{"formula": "FeCo2Ni", "sg": "P4/mmm, tetragonal", "case": "ε_biax = -0.5% in the (100) plane", "xc": "PBEsol", "lattice constant c [Å]": 3.486, "density [g/cm³]": 9.167, "mean distance to the nearest neighbour [Å]": 2.454, "shortest distance from Co to its first shell of neighbours [Å]": 2.454, "longest distance from Co to its first shell of neighbours [Å]": 2.468, "strain normal to the (100) plane [%]": 0.633}
{"formula": "wurtzite magnesia", "case": "+0.8% axial strain in the [0001] direction", "xc": "PBEsol", "lattice constant a [Å]": 3.294, "lattice constant c [Å]": 5.062, "density [g/cm³]": 2.814, "mean distance to the nearest neighbour [Å]": 1.976, "shortest distance from Mg to its first shell of neighbours [Å]": 1.976, "longest distance from Mg to its first shell of neighbours [Å]": 1.994, "experimental value": "unstrained MgO (magnesia, Fm-3m): density 3.58 g/cm³"}
{"formula": "Sc8O8STe3", "sg": "P4/mmm, tetragonal", "xc": "PBEsol", "volume [Å³/atom]": 15.4}
{"formula": "Si3Ge2Sn", "sg": "P3m1, trigonal", "case": "ε_biax = +3.6% in the (0001) plane", "xc": "GFN1-xTB (tight binding)", "lowest optical phonon at the zone centre (negative if imaginary) [cm⁻¹]": 42.48}